Computed values

hexagonal Hf3O [P6322] / r²SCAN / density of states at the Fermi level: 0.54 per eV per atom
CuNi2Se3 [P21/m] / r2SCAN+rVV10 / density of states at the Fermi level: 0.66 per eV per atom
monoclinic ordered Ba2.5Sr2.5Mg [C2/m] / r²SCAN / density of states at the Fermi level: 1.14 per eV per atom
orthorhombic BiSc3Sb2 [Immm] / r2SCAN+rVV10 / density of states at the Fermi level: 0.15 per eV per atom
Y6CoGa2 [P-62m] / r²SCAN / density of states at the Fermi level: 0.86 per eV per atom
hexagonal Ni6CaP4 [P-6m2] / r²SCAN / density of states at the Fermi level: 0.48 per eV per atom
orthorhombic In4Y4La3 [Immm] / r²SCAN / density of states at the Fermi level: 0.65 per eV per atom
trigonal GaCr8Ta3 [P3m1] / r²SCAN / density of states at the Fermi level: 0.51 per eV per atom
monoclinic SnCuGeTe3 [P21/m] / r2SCAN+rVV10 / density of states at the Fermi level: 0.47 per eV per atom
rhombohedral SnAg9Ca2 [R-3m] / r²SCAN / density of states at the Fermi level: 0.31 per eV per atom
rhombohedral PtCo3Sc4 [R-3m] / r²SCAN / density of states at the Fermi level: 0.35 per eV per atom
rhombohedral PuTh3Cs4S8 [R-3m] / r2SCAN+rVV10 / density of states at the Fermi level: 0.44 per eV per atom
orthorhombic ordered Sr1.5Ca1.5Pd2 [Amm2] / r²SCAN / density of states at the Fermi level: 0.26 per eV per atom
orthorhombic Zn5Ag4La2 [Fmmm] / r²SCAN / density of states at the Fermi level: 0.45 per eV per atom
orthorhombic NiHf4N2 [Cmcm] / r²SCAN / density of states at the Fermi level: 0.48 per eV per atom
D019 InTi3 / r²SCAN / density of states at the Fermi level: 0.68 per eV per atom
Co3In2S2 [R-3m] / r²SCAN / density of states at the Fermi level: 0.068 per eV per atom
cubic Rh3NiSr4O12 [Im-3m] / r2SCAN+U / density of states at the Fermi level: 0.29 per eV per atom
tetragonal ordered V2Ga2.5Al0.5 [P4/m] / r²SCAN / density of states at the Fermi level: 0.47 per eV per atom
orthorhombic In2HfSc5 [Pbam] / r²SCAN / density of states at the Fermi level: 0.69 per eV per atom
orthorhombic Ga6VTi5 [Immm] / r²SCAN / density of states at the Fermi level: 0.47 per eV per atom
monoclinic MnAsSe [P21/c] / r²SCAN / density of states at the Fermi level: 0.23 per eV per atom
tetragonal AlGa4Mg2 [I4/mmm] / r²SCAN / density of states at the Fermi level: 0.24 per eV per atom
orthorhombic Ga3PdLa6 [Pnnm] / r²SCAN / density of states at the Fermi level: 0.82 per eV per atom
Ca4ScNb3N8 [R-3m] / r²SCAN / density of states at the Fermi level: 0.22 per eV per atom
monoclinic AuPd3Te8 [C2/m] / r2SCAN+rVV10 / density of states at the Fermi level: 0.56 per eV per atom
monoclinic SnPuNa2S4 [P2/m] / r²SCAN / density of states at the Fermi level: 0.29 per eV per atom
VFeIrPt [Pmmm] / r²SCAN / density of states at the Fermi level: 0.49 per eV per atom
cubic Be13Yb [Fm-3c] / r²SCAN / density of states at the Fermi level: 0.19 per eV per atom
hexagonal GaPd2Ba [P63/mmc] / r²SCAN / density of states at the Fermi level: 0.47 per eV per atom
orthorhombic Bi3Mg [Imm2] / r2SCAN+rVV10 / density of states at the Fermi level: 0.63 per eV per atom
tetragonal Ni14MoTa [P4/mmm] / r²SCAN / density of states at the Fermi level: 0.99 per eV per atom